Within HSE06@PBE, a freestanding sheet of GaSe (gallium(II) selenide) (two monolayers stacked with a 180° twist, selenium above selenium) is found to have an ionisation energy of 6.05 eV.

Within DFT-PBE, RuRhCoNi (Pm) (1 + 1 superlattice) is found to have a net spin moment of 0.59 μB/atom.

Pd2SiGe (Pmc21) (1 + 1 superlattice) was studied in DFT-PBE, where its computed band-gap energy equals 0.00 eV.

Within DFT (LDA), a freestanding sheet of PtSe2 (platinum diselenide) (2L, θ = 0°, Se aligned over a deeper Se atom) is found to have a binding energy per unit area between the two layers of 0.345 J m-2.

TaNbCN (No. 25) (superlattice with a 1 + 1 repeat) was studied in DFT-r2SCAN, where its average distance from C to its 6 nearest neighbors equals 2.236 Å.

Within HSE03, a freestanding sheet of AsSbSe2Te (remark: doubtful) is found to have an E_vac − E_CBM of 4.57 eV.

A freestanding sheet of InTe (indium monotelluride) was studied in DFT-r2SCAN (remark: doubtful: it includes the strain energy of another functional's geometry), where its formation energy per atom equals -0.46 eV atom⁻¹.

rutile hafnia was studied in DFT-PBEsol, where its mass per unit volume equals 9.286 g/cm^3, its average nearest-neighbor distance equals 2.087 Å, its a-axis length equals 4.839 Å, its c-axis length equals 3.215 Å and its average distance from Hf to its 6 nearest neighbors equals 2.089 Å. As measured, HfO2 (phase not stated) has a density of 10.108 g/cm³ (X-ray diffraction).